{"formula": "adsorbate-free Ir(111)", "case": "surface Ir atom (bonded to 9 Ir, and to Cl and W of the adsorbate; 0.2 Å above the adsorbate-free surface's top heavy atom; one of 2 alike) beside reacted WCl6 (split into Cl5W (on Ir) and Cl (on Ir)), areal coverage of 0.98 per square nanometer", "xc": "r²SCAN+rVV10", "remark": "other products may be lower", "Ir-Ir bond length (min) [Å]": 2.67, "longest Ir–Ir bond length [Å]": 2.81, "Ir–Cl bond length to the adsorbate [Å]": 2.42, "Ir–W bond length to the adsorbate [Å]": 2.73}